First-principles data

tantalum nitride (No. 189), boron trapped by the nitrogen vacancy, B coordinated by 5 Ta by DFT-r2SCAN -> smallest ħω of the three localized B modes in a rigid host lattice 84 meV, B vibrational energy ħω (middle of three modes, frozen host lattice) 92 meV, highest vibrational mode energy ħω of B (host atoms fixed) 103 meV